Formula  Symmetry  Theory  5s-projected electron count per In site in the occupied bands  Mean energy of the filled indium 5s states measured from the valence band edge [eV]  5p-projected electron count per In site in the occupied bands  4p-projected electron count per Se site in the occupied bands  Mean energy of the filled selenium 4p states measured from the valence band edge [eV]  3p-projected electron count per S site in the occupied bands
Mg2In2SeS4  P-3m1  r2SCAN+rVV10  0.9  -7.15  1.5  5.4  -1.74  4.8